HSE06 on r2SCAN+rVV10 geometries gives a polar o-phase (Pca21) Hf$_{0.5}$Zr$_{0.5}$O$_{2}$ (100) film with 6 layers of metal ions and vacuum on both sides ([001] polar axis, Hf and Zr on alternating atomic planes, pristine surfaces) (remark: not checked against measurements; the k-mesh can miss a band edge) an ionization energy I at the face with positive polarization charge of 8.11 eV, an IP on the negative side of the polarization of 8.31 eV, an E$_{vac}$ − E$_{CBM}$ at the positive polar face of 3.10 eV, an electron affinity of the negative polar surface of 3.30 eV and a calculated band gap E$_{g}$ (counting any surface states) of 5.01 eV.
HISS predicts that interstitial H near SiO$_{2}$ on the (0001) and (000-1) faces of 4H-SiC (4.1 Å into the amorphous SiO2 from interface 2, the C face, (000-1), of 4H-SiC against SiO2, bonded to 1 O at charge +1, bonded to 1 Si at charge -1) (remark: one site in one model; the same calculation in HSE06 missed its lab check) has a (+1/-1) charge transition level above the VBM of 4H-SiC of 2.98 eV.
rev-vdW-DF2 gives splitting of chemisorbed CH$_{3}$NHC into adsorbed CH$_{2}$NHC and a hydrogen adatom on Si-terminated CoSi$_{2}$(111) (remark: this method missed its lab check) a transition-state energy relative to the adsorbed reactant of 1.59 eV.
HSE06 (partly with r2SCAN force constants) + T-matrix and Boltzmann transport predicts that a substitutional P impurity at the O site (P$_{O}$) in corundum (Al$_{2}$O$_{3}$) (charge state q = 0, spin S = 1/2, defect density 1×10²⁰ cm⁻³) (remark: the same calculation in r2SCAN missed its lab check; leaves out scattering by the defect's spin or reorientation) has an average phonon-defect relaxation rate 1/τ at 2 THz, mass mismatch only of 0.023 ns⁻¹, an average phonon-defect relaxation rate 1/τ at 3 THz, mass mismatch only of 0.12 ns⁻¹, an average phonon-defect relaxation rate 1/τ at 4 THz, mass mismatch only of 0.43 ns⁻¹, an average phonon-defect relaxation rate 1/τ at 6 THz, mass mismatch only of 3.2 ns⁻¹, an average phonon-defect relaxation rate 1/τ at 8 THz, mass mismatch only of 11 ns⁻¹ and an average phonon-defect relaxation rate 1/τ at 12 THz, mass mismatch only of 26 ns⁻¹.